amorphous 2:1:3 indium-gallium-zinc oxide, O atom (bonded to 1 Ga and 3 Zn at 1.95 to 2.09 Å), defect-free quenched configuration #7 by r2SCAN meta-GGA (remark: such values missed their lab check; a learned potential made the glass) => ¹⁷O quadrupolar coupling constant C_Q 3.28 MHz, EFG asymmetry parameter η 0.39
amorphous In-Zn oxide (In:Zn = 1:1), O atom (bonded to 1 In and 3 Zn; 2.95 Å from the defect) at interstitial H (charge -1; as H on metal; nearest metals In at 1.8 Å, In at 1.9 Å, Zn at 2.9 Å, Zn at 3.0 Å and Zn at 3.2 Å) by HSE06 on r2SCAN geometries (remark: such values missed their lab check; a learned potential made the glass; usually not the lowest form at this charge) => ¹⁷O quadrupolar coupling constant C_Q 1.36 MHz
amorphous indium gallium oxide with an atomic In:Ga ratio of 1:5, O atom (bonded to 3 Ga at 1.82 to 1.89 Å), defect-free quenched configuration #6 by HSE06 on r2SCAN geometries (remark: such values missed their lab check; a learned potential made the glass) => ¹⁷O quadrupolar coupling constant C_Q 5.42 MHz
amorphous Ga-Zn oxide (Ga:Zn = 1:5), O atom (bonded to 5 Zn; 2.87 Å from the defect) at an O vacancy (charge 0; the missing O was bonded to 4 Zn; nearest metals Zn at 1.5 Å, Zn at 1.7 Å, Zn at 2.4 Å, Zn at 2.9 Å and Zn at 3.0 Å) by r2SCAN meta-GGA (remark: such values missed their lab check; a learned potential made the glass; includes a lasting rearrangement of the glass) => ¹⁷O quadrupolar coupling constant C_Q -3.17 MHz, EFG asymmetry parameter η 0.82
amorphous 1:4:1 indium-gallium-zinc oxide, O atom (bonded to 2 Ga and 1 Zn; 2.88 Å from the defect) at an O vacancy (charge +2; the missing O was bonded to 3 Ga; nearest metals Ga at 2.4 Å, Ga at 2.7 Å, Ga at 2.9 Å, Ga at 3.3 Å and Ga at 3.5 Å) by LAK on r2SCAN geometries (remark: such values missed their lab check; a learned potential made the glass) => ¹⁷O quadrupolar coupling constant C_Q 3.54 MHz
amorphous Ga-Zn oxide (Ga:Zn = 1:2), O atom (bonded to 1 Ga and 3 Zn at 1.85 to 2.10 Å) (the highest in coupling of 3 such), defect-free, quenched sample 7 by HSE06 on r2SCAN geometries (remark: such values missed their lab check; a learned potential made the glass) => ¹⁷O quadrupolar coupling constant C_Q 2.99 MHz
amorphous 2:1:2 indium-gallium-zinc oxide, O atom (bonded to 2 Ga and 2 Zn; 3.31 Å from the defect) at an O vacancy holding two H (charge +2; as one H on metal and a hydroxyl; the missing O was bonded to 2 In and 1 Zn; nearest metals In at 1.8 Å, Zn at 2.5 Å, Zn at 2.7 Å, In at 2.8 Å and Zn at 3.2 Å) by LAK on r2SCAN geometries (remark: such values missed their lab check; a learned potential made the glass; the structure isn't a minimum in HSE06; includes a lasting rearrangement of the glass) => ¹⁷O quadrupolar coupling constant C_Q 1.84 MHz
amorphous indium zinc oxide with an atomic In:Zn ratio of 1:2, O atom (bonded to 2 In and 2 Zn; 3.16 Å from the defect) at an O vacancy holding two H (charge 0; as two H on metals; the missing O was bonded to 2 In and 2 Zn; nearest metals In at 2.1 Å, Zn at 2.2 Å, Zn at 2.4 Å, In at 2.8 Å and Zn at 3.0 Å) by HSE06 on r2SCAN geometries (remark: such values missed their lab check; a learned potential made the glass; includes a lasting rearrangement of the glass) => ¹⁷O quadrupolar coupling constant C_Q 3.41 MHz
amorphous indium zinc oxide with an atomic In:Zn ratio of 2:1, O atom (bonded to 3 In and 1 Zn; 2.90 Å from the defect) at interstitial H (charge -1; as H on metal; nearest metals In at 1.9 Å, In at 2.0 Å, In at 2.2 Å, In at 3.0 Å and Zn at 3.3 Å) by HSE06 on r2SCAN geometries (remark: such values missed their lab check; a learned potential made the glass; usually not the lowest form at this charge; includes a lasting rearrangement of the glass) => ¹⁷O quadrupolar coupling constant C_Q 0.84 MHz
amorphous In-Ga-Zn oxide (In:Ga:Zn = 1:1:2), O atom (bonded to 1 Ga and 2 Zn; 3.93 Å from the defect) at interstitial H (charge +1; as a hydroxyl; nearest metals Ga at 2.4 Å, Zn at 2.5 Å, Ga at 2.7 Å, Zn at 2.8 Å and In at 2.9 Å) by HSE06 on r2SCAN geometries (remark: such values missed their lab check; a learned potential made the glass) => ¹⁷O quadrupolar coupling constant C_Q 5.60 MHz
amorphous 10:1:1 indium-gallium-zinc oxide, O atom (bonded to 3 In and 1 Ga; 3.46 Å from the defect) at an O vacancy holding two H (charge 0; as two H on metals; the missing O was bonded to 2 Ga and 1 Zn; nearest metals Ga at 1.6 Å, Ga at 2.1 Å, Zn at 2.1 Å, Ga at 3.2 Å and In at 3.5 Å) by r2SCAN meta-GGA (remark: such values missed their lab check; a learned potential made the glass; includes a lasting rearrangement of the glass) => ¹⁷O quadrupolar coupling constant C_Q 3.54 MHz, EFG asymmetry parameter η 0.48
amorphous 3:1:1 indium-gallium-zinc oxide, O atom (bonded to 3 In and 1 Zn; 2.78 Å from the defect) at interstitial H (charge -1; as H on metal; nearest metals Zn at 1.9 Å, In at 1.9 Å, In at 2.1 Å, In at 3.1 Å and In at 3.2 Å) by r2SCAN meta-GGA (remark: such values missed their lab check; a learned potential made the glass; usually not the lowest form at this charge; includes a lasting rearrangement of the glass) => ¹⁷O quadrupolar coupling constant C_Q -1.57 MHz, EFG asymmetry parameter η 0.79
amorphous In-Zn oxide (In:Zn = 5:1), O atom (bonded to 3 In at 2.07 to 2.12 Å), defect-free, quenched sample 4 by HSE06 on r2SCAN geometries (remark: such values missed their lab check; a learned potential made the glass) => ¹⁷O quadrupolar coupling constant C_Q 6.16 MHz
In<sub>2</sub>O<sub>3</sub> in the amorphous phase, O atom (bonded to 4 In at 2.18 to 2.20 Å), defect-free quenched configuration #6 by HSE06 on r2SCAN geometries (remark: such values missed their lab check; a learned potential made the glass) => ¹⁷O quadrupolar coupling constant C_Q 3.71 MHz
amorphous 3:2:1 indium-gallium-zinc oxide, O atom (bonded to 1 In and 2 Ga at 1.87 to 2.10 Å), defect-free quenched configuration #8 by HSE06 on r2SCAN geometries (remark: such values missed their lab check; a learned potential made the glass) => ¹⁷O quadrupolar coupling constant C_Q 6.38 MHz
amorphous 1:3:6 indium-gallium-zinc oxide, O atom (bonded to 1 In and 2 Ga at 1.84 to 2.11 Å), defect-free quenched configuration #8 by HSE06 on r2SCAN geometries (remark: such values missed their lab check; a learned potential made the glass) => ¹⁷O quadrupolar coupling constant C_Q 4.99 MHz
amorphous 5:1:3 indium-gallium-zinc oxide, O atom (neighbours Zn at 2.00 Å (which has 4 O), In at 2.11 Å (5 O), Zn at 2.15 Å (4 O), In at 2.22 Å (5 O); 3.76 Å from the defect) at an O vacancy holding one H (charge -1; as H on metal; the missing O was bonded to 2 In and 2 Zn; nearest metals In at 1.6 Å, In at 2.0 Å, Zn at 2.1 Å, Zn at 3.2 Å and Zn at 3.5 Å) by LAK on r2SCAN geometries (remark: such values missed their lab check; a learned potential made the glass; metals trap two of the electrons, and in HSE06 such forms are almost never as stable as charge +1) => ¹⁷O quadrupolar coupling constant C_Q 2.51 MHz, EFG asymmetry parameter η 0.87
amorphous InGaZnO4 of low density (4.75 g/cm³), O atom (bonded to 3 In and 1 Ga; to 3 In without the defect; 3.36 Å from the defect) at interstitial H (charge -1; as a hydroxyl; nearest metals Zn at 2.6 Å, Zn at 2.7 Å, In at 3.0 Å, Ga at 3.5 Å and In at 3.8 Å) by HSE06 on r2SCAN geometries (remark: such values missed their lab check; a learned potential made the glass; the structure isn't a minimum in HSE06; metals trap two of the electrons, and in HSE06 such forms are almost never as stable as charge +1; includes a lasting rearrangement of the glass) => ¹⁷O quadrupolar coupling constant C_Q 5.08 MHz
amorphous indium gallium oxide with an atomic In:Ga ratio of 1:1, O atom (bonded to 3 In and 1 Ga; to 2 In and 1 Ga without the defect; 2.96 Å from the defect) at interstitial H (charge -1; as H on metal; nearest metals Ga at 1.8 Å, In at 1.9 Å, In at 3.0 Å, In at 3.6 Å and In at 3.7 Å) by r2SCAN meta-GGA (remark: such values missed their lab check; a learned potential made the glass; usually not the lowest form at this charge; includes a lasting rearrangement of the glass) => ¹⁷O quadrupolar coupling constant C_Q 3.04 MHz, EFG asymmetry parameter η 0.48
amorphous indium zinc oxide with an atomic In:Zn ratio of 1:5, O atom (bonded to 1 In and 3 Zn; 3.42 Å from the defect) at an O vacancy (charge +2; the missing O was bonded to 4 Zn; nearest metals Zn at 1.9 Å, Zn at 2.0 Å, Zn at 2.1 Å, Zn at 2.9 Å and Zn at 3.3 Å) by LAK on r2SCAN geometries (remark: such values missed their lab check; a learned potential made the glass) => ¹⁷O quadrupolar coupling constant C_Q 2.38 MHz
amorphous 5:1:6 indium-gallium-zinc oxide, O atom (bonded to 2 In and 1 Zn; 2.94 Å from the defect) at an O vacancy (charge 0; the missing O was bonded to 2 In and 1 Ga; nearest metals In at 1.6 Å, Ga at 1.7 Å, In at 2.4 Å, Zn at 3.3 Å and In at 3.6 Å) by r2SCAN meta-GGA (remark: such values missed their lab check; a learned potential made the glass; it may ionize in a larger cell) => ¹⁷O quadrupolar coupling constant C_Q 4.17 MHz, EFG asymmetry parameter η 0.77
amorphous gallium zinc oxide with an atomic Ga:Zn ratio of 5:1, O atom (bonded to 3 Ga; 3.39 Å from the defect) at an O vacancy holding one H (charge -1; as H on metal; the missing O was bonded to 3 Ga; nearest metals Ga at 1.8 Å, Ga at 1.8 Å, Ga at 2.5 Å, Ga at 3.4 Å and Ga at 3.7 Å) by r2SCAN meta-GGA (remark: such values missed their lab check; a learned potential made the glass; metals trap two of the electrons) => ¹⁷O quadrupolar coupling constant C_Q 4.64 MHz, EFG asymmetry parameter η 0.73
amorphous 1:2:1 indium-gallium-zinc oxide, O atom (bonded to 3 Ga and 1 Zn; to 2 Ga and 1 Zn without the defect; 3.84 Å from the defect) at interstitial H (charge +1; as a hydroxyl; nearest metals Ga at 2.5 Å, Ga at 2.5 Å, Zn at 2.9 Å, In at 3.0 Å and In at 4.0 Å) by HSE06 on r2SCAN geometries (remark: such values missed their lab check; a learned potential made the glass; includes a lasting rearrangement of the glass) => ¹⁷O quadrupolar coupling constant C_Q 5.63 MHz
amorphous indium gallium oxide with an atomic In:Ga ratio of 3:1, O atom (bonded to 3 In; 3.02 Å from the defect) at an O vacancy holding two H (charge +2; as one H on metal and a hydroxyl; the missing O was bonded to 3 In and 1 Ga; nearest metals In at 2.1 Å, Ga at 2.2 Å, In at 2.2 Å, In at 2.5 Å and In at 3.4 Å) by LAK on r2SCAN geometries (remark: such values missed their lab check; a learned potential made the glass) => ¹⁷O quadrupolar coupling constant C_Q 4.17 MHz
amorphous indium zinc oxide with an atomic In:Zn ratio of 1:3, O atom (bonded to 4 Zn at 1.92 to 2.16 Å), defect-free quenched configuration #5 by HSE06 on r2SCAN geometries (remark: such values missed their lab check; a learned potential made the glass) => ¹⁷O quadrupolar coupling constant C_Q -2.87 MHz
Ga<sub>2</sub>O<sub>3</sub> in the amorphous phase, O atom (bonded to 4 Ga; 2.93 Å from the defect) at interstitial H (charge +1; as a hydroxyl; nearest metals Ga at 2.5 Å, Ga at 2.5 Å, Ga at 2.6 Å, Ga at 2.8 Å and Ga at 2.8 Å) by HSE06 on r2SCAN geometries (remark: such values missed their lab check; a learned potential made the glass) => ¹⁷O quadrupolar coupling constant C_Q -1.97 MHz
amorphous indium gallium oxide with an atomic In:Ga ratio of 2:1, O atom (bonded to 3 In and 1 Ga; to 2 In and 1 Ga without the defect; 2.55 Å from the defect) at interstitial H (charge -1; as H on metal; nearest metals In at 1.7 Å, Ga at 2.6 Å, In at 2.8 Å, In at 3.0 Å and In at 3.4 Å) by LAK on r2SCAN geometries (remark: such values missed their lab check; a learned potential made the glass; usually not the lowest form at this charge; includes a lasting rearrangement of the glass) => ¹⁷O quadrupolar coupling constant C_Q 4.37 MHz
amorphous indium gallium oxide with an atomic In:Ga ratio of 1:2, O atom (bonded to 3 In and 1 Ga; 2.73 Å from the defect) at an O vacancy holding one H (charge +1; as H on metal; the missing O was bonded to 1 In and 2 Ga; nearest metals Ga at 1.7 Å, In at 2.0 Å, Ga at 2.6 Å, Ga at 3.3 Å and In at 3.4 Å) by r2SCAN meta-GGA (remark: such values missed their lab check; a learned potential made the glass) => ¹⁷O quadrupolar coupling constant C_Q -3.15 MHz, EFG asymmetry parameter η 0.64
amorphous gallium zinc oxide with an atomic Ga:Zn ratio of 2:1, O atom (bonded to 1 Ga and 2 Zn; 2.57 Å from the defect) at an O vacancy holding two H (charge 0; as two H on metals; the missing O was bonded to 2 Ga and 1 Zn; nearest metals Ga at 1.7 Å, Zn at 1.8 Å, Ga at 2.1 Å, Ga at 3.0 Å and Ga at 3.3 Å) by HSE06 on r2SCAN geometries (remark: such values missed their lab check; a learned potential made the glass) => ¹⁷O quadrupolar coupling constant C_Q -4.68 MHz
amorphous 2:1:1 indium-gallium-zinc oxide, O atom (bonded to 2 Ga and 2 Zn; 3.63 Å from the defect) at interstitial H (charge +1; as a hydroxyl; nearest metals Ga at 2.4 Å, Ga at 2.6 Å, Ga at 2.8 Å, In at 3.1 Å and Zn at 3.1 Å) by HSE06 on r2SCAN geometries (remark: such values missed their lab check; a learned potential made the glass) => ¹⁷O quadrupolar coupling constant C_Q -3.25 MHz
amorphous 2:3:1 indium-gallium-zinc oxide, O atom (bonded to 2 In and 1 Ga at 1.86 to 2.22 Å), defect-free quenched configuration #4 by HSE06 on r2SCAN geometries (remark: such values missed their lab check; a learned potential made the glass) => ¹⁷O quadrupolar coupling constant C_Q 3.48 MHz
amorphous gallium zinc oxide with an atomic Ga:Zn ratio of 1:1, O atom (bonded to 2 Ga and 1 Zn; 3.02 Å from the defect) at an O vacancy with one H 2.2 Å away (charge -1; as H on metal; the missing O was bonded to 2 Ga and 2 Zn; the metals nearest to the vacant site are Ga at 1.4 Å, Ga at 1.6 Å, Zn at 2.1 Å, Zn at 2.6 Å and Zn at 2.7 Å) by r2SCAN meta-GGA (remark: such values missed their lab check; a learned potential made the glass; metals trap two of the electrons) => ¹⁷O quadrupolar coupling constant C_Q 5.53 MHz, EFG asymmetry parameter η 0.47